We ran DFT (r2SCAN) on the (10-13) surface plane of Cr₄ZnAsS₄ (P3m1) and found that its surface energy σ is 0.48 J/m².

We ran DFT (r2SCAN) on the (0001) surface plane of Ni₇Ta₆ (R-3m) and found that its surface energy σ is 2.44 J/m².

When the (10-11) surface plane of SiO₂ (P6₁) is calculated with DFT (r2SCAN) (remark: may be polar), the surface energy σ is 1.73 J/m². When SiO2 (quartz, P3121) is measured, the surface energy is 0.41 J/m² ((10-11) face, 77 K).

We ran DFT (r2SCAN) on the (21-31) surface plane of AlPtHf₆Sb (P-6) and found that its surface energy σ is 2.02 J/m².

When the (110) surface plane of Rh₄ScSi₂ (Pnma) is calculated with DFT (r2SCAN), the surface energy σ is 2.09 J/m².

We ran DFT (r2SCAN) on the (201) surface plane of Sc₃P (Pnma) and found that its surface energy σ is 1.54 J/m².

When the (102) surface plane of Be₃ZnO₄ (I-42m) is calculated with DFT (r2SCAN), the surface energy σ is 1.26 J/m².

We ran DFT (r2SCAN) on the (11-20) surface of Y3CoNi2Al3 (P-62m) (no spin) and found that its surface energy σ is 1.47 J/m².

When the (112) surface plane of Ni₂HfSi₂ (I4/mmm) (non-spin-polarized) is calculated with DFT (PBEsol), the surface energy σ is 2.19 J/m².

We ran DFT (r2SCAN) on the (130) surface plane of Be₃Ni₂Zr (Cmmm) (non-spin-polarized) and found that its surface energy σ is 2.56 J/m².

When the (110) surface plane of cubic antiperovskite Mg₃PN is calculated with DFT (r2SCAN), the surface energy σ is 1.19 J/m².

We ran DFT (r2SCAN) on the (210) surface plane of IrOsEr₂ (P4/mmm) and found that its surface energy σ is 1.73 J/m².

We ran DFT (r2SCAN) on the (11-20) surface plane of AlNiHf₆Sb (P-6) (non-spin-polarized) and found that its surface energy σ is 1.93 J/m².

When the (11-20) surface of Pt2InSn (P-6m2) is calculated with DFT (r2SCAN), the surface energy σ is 1.17 J/m².

When the (11-20) surface of RbBeNbO4 (P31c) is calculated with DFT (r2SCAN), the surface energy σ is 0.50 J/m².

We ran DFT (r2SCAN) on the (0001) surface plane of Hf₂BSb (P6₃/mmc) and found that its surface energy σ is 1.43 J/m².